Calculated properties

compound & space group & case & theory & result \\
\hline
MnP-type PdGe (010) surface & - & 7.2 Å film & DFT (PBEsol) & surface formation energy 1.37 J m-2 \\
Pb$_2$SSe (100) surface & P4/nmm, tetragonal & 6.4 Å film & DFT (PBEsol) & electron affinity (EA) 3.99 eV \\
Al$_4$N$_3$P & P3m1, trigonal & C substitutional on N (site 3 of 3), 8.33% C & DFT (PBEsol) & lattice parameter a 3.256 Å; c-axis length 10.88 Å; average nearest-neighbor distance at the 4-coordinate dopant site 1.951 Å; atomic volume change ΔΩ/Ω$_0$ -0.024 % \\
Li4SO3 & P3m1 & - & DFT (PBE) & ρ$_{calc}$ 2.175 g/cm3; mean NN distance 1.921 Å; lattice parameter a 3.417 Å; c-axis length 8.141 Å; average O nearest-neighbor distance 1.630 Å; average S nearest-neighbor distance 1.780 Å \\
BiTaN$_2$S & P$\bar{6}$m2, hexagonal & Pb substitutional on Bi, 1 in 6 & LAK & density of states within about 0.4 eV of the Fermi energy 0.150 states/eV per atom \\
WMoN$_2$ & P3m1, trigonal & neutral interstitial B, 36-atom cell & DFT (PBE) & density of states within about 0.4 eV of the Fermi energy 0.570 states/eV per atom \\
In$_2$SbBi & - & thin film exposing the (11$\bar{2}$0) face, about 7 Å thick ({110} on the underlying cubic axes), with As for the outermost Bi & DFT-LDA & electron affinity (EA) 4.62 eV \\
CsRbPb$_2$Sn$_2$O$_7$ & P3, trigonal & neutral O monovacancy (2-fold site), 26-atom cell & PBE+D3(BJ) & calculated widest DOS gap near the Fermi level E$_F$ 2.353 eV; calculated E$_{gap}$ (HOMO-LUMO) 2.353 eV \\